Computed values

amorphous InGaZnO4 of low density (5.53 g/cm³), O atom (bonded to 1 In, 1 Ga and 2 Zn; 3.26 Å from the defect) at an O vacancy holding one H (charge +1; as H on metal; the missing O was bonded to 1 In and 2 Zn; nearest metals Zn at 1.5 Å, Zn at 1.6 Å, In at 2.5 Å, Ga at 2.9 Å and Zn at 3.4 Å) by r2SCAN (remark: not checked against measurements; a learned potential made the glass; without the cell's charged background, about 0.2 eV higher per unit of positive charge; with the core hole its sign may differ) -> initial-state oxygen 1s core-electron binding energy minus its mean value in the film without defects 0.17 eV, initial-state chemical shift of the O 1s XPS binding energy from the same atom's defect-free value -0.10 eV